DFT results

| Compound | Space group | Theory | Result |
|---|---|---|---|
| Sc1 Ta3 Zr2 | #189 | GGA-PBEsol | electronic density of states near the Fermi level (within about 0.2 eV) 1.286 states/eV per atom |
| Al1 Cu1 Ga2 La1 | #119 | GGA-PBEsol | volume per atom 18.7 A^3/atom |